First-principles data

the gas-phase reaction SiCl3OCH(CH3)2 → SiCl3OC(CH3)2 + H by a collision-limit estimate on CCSD(T)//PBE0-D3(BJ) with Lindemann falloff (remark: not checked against measurements) => log10 of an upper bound on the rate constant in s⁻¹ (300 °C, in 100 Pa of N2) -19.6
the gas-phase reaction Zn(C2H5)Br → ZnBr + C2H5 by a collision-limit estimate on CCSD(T)//PBE0-D3(BJ) with Lindemann falloff (remark: not checked against measurements) => log10 of an upper bound on the rate constant in s⁻¹ (300 °C, in 100 Pa of N2) -9.2
gas-phase reaction CH3CH2CH3 → C2H5 + CH3 by a collision-limit estimate on ωB97M(2)//PBE0-D3(BJ) with Lindemann falloff (remark: not checked against measurements) => log10 of an upper bound on the rate constant in s⁻¹ (300 °C, in 100 Pa of N2) -14.9
gas-phase reaction AlCl → Al + Cl by a collision-limit estimate on CCSD(T)//PBE0-D3(BJ) with Lindemann falloff (remark: not checked against measurements) => log10 of an upper bound on the rate constant in s⁻¹ (300 °C, in 100 Pa of N2) -38.0
the gas-phase reaction WO2Br2 → WOBr2 + O by a collision-limit estimate on ωB97M-V//PBE0-D3(BJ) with Lindemann falloff (remark: not checked against measurements; unsure, as CCSD(T) disagrees; a ground state's spin is unsure) => log10 of an upper bound on the rate constant in s⁻¹ (300 °C, in 100 Pa of N2) -41.4
gas-phase reaction PtF2 → PtF + F by a collision-limit estimate on r²SCAN-D4//PBE0-D3(BJ) with Lindemann falloff (remark: not checked against measurements; spin-orbit coupling is treated only roughly; the program warned about an electronic state) => log10 of an upper bound on the rate constant in s⁻¹ (300 °C, in 100 Pa of N2) -32.3
gas-phase reaction Al(CH3CH(CH2)CH3)2(hfac) → Al(CH3CH(CH2)CH3)2 + hfac, hfac: hexafluoroacetylacetonate by a collision-limit estimate on PBE0-D3(BJ) with Lindemann falloff (remark: not checked against measurements) => log10 of an upper bound on the rate constant in s⁻¹ (300 °C, in 100 Pa of N2) -29.7
gas-phase reaction AlI → Al + I by a collision-limit estimate on r²SCAN-D4//PBE0-D3(BJ) with Lindemann falloff (remark: not checked against measurements) => log10 of an upper bound on the rate constant in s⁻¹ (300 °C, in 100 Pa of N2) -24.9
gas-phase reaction Cu(hfac)2 → Cu(CF3C(O)CHCO)(hfac) + CF3, hfac: hexafluoroacetylacetonate by a collision-limit estimate on ωB97M(2)//PBE0-D3(BJ) with Lindemann falloff (remark: not checked against measurements) => log10 of an upper bound on the rate constant in s⁻¹ (300 °C, in 100 Pa of N2) -3.4
gas-phase reaction SiI3OCH(CH2N(CH3)2)(CH3) → SiI3OCH(CH2NCH3)(CH3) + CH3 by a collision-limit estimate on r²SCAN-D4//PBE0-D3(BJ) with Lindemann falloff (remark: not checked against measurements; a species has a lower, rearranged form) => log10 of an upper bound on the rate constant in s⁻¹ (300 °C, in 100 Pa of N2) -4.5
the gas-phase reaction NCCHO → HCO + CN by a collision-limit estimate on ωB97M(2)//PBE0-D3(BJ) with Lindemann falloff (remark: not checked against measurements) => log10 of an upper bound on the rate constant in s⁻¹ (300 °C, in 100 Pa of N2) -25.6
the gas-phase reaction CH3C(CH3)NC(CH3)O → CH3C(CH3)NCO + CH3 by a collision-limit estimate on ωB97M-V//PBE0-D3(BJ) with Lindemann falloff (remark: not checked against measurements) => log10 of an upper bound on the rate constant in s⁻¹ (300 °C, in 100 Pa of N2) -9.4
the gas-phase reaction SiCl3N(C(CH3)(NCH3))(CH3) → SiCl3NC(CH3)(NCH3) + CH3 by a collision-limit estimate on CCSD(T)//PBE0-D3(BJ) with Lindemann falloff (remark: not checked against measurements) => log10 of an upper bound on the rate constant in s⁻¹ (300 °C, in 100 Pa of N2) -13.0
gas-phase reaction CHCCHCCF2 → CHCCHCCF + F by a collision-limit estimate on ωB97M-V//PBE0-D3(BJ) with Lindemann falloff (remark: not checked against measurements) => log10 of an upper bound on the rate constant in s⁻¹ (300 °C, in 100 Pa of N2) -23.8
gas-phase reaction Co(acac)2 → Co(acac) + acac, acac: acetylacetonate by a collision-limit estimate on ωB97M(2)//PBE0-D3(BJ) with Lindemann falloff (remark: not checked against measurements) => log10 of an upper bound on the rate constant in s⁻¹ (300 °C, in 100 Pa of N2) -17.8
gas-phase reaction ZrCp2Cl2 → ZrCpCl2 + Cp by a collision-limit estimate on PBE0-D3(BJ) with Lindemann falloff (remark: not checked against measurements) => log10 of an upper bound on the rate constant in s⁻¹ (300 °C, in 100 Pa of N2) -11.8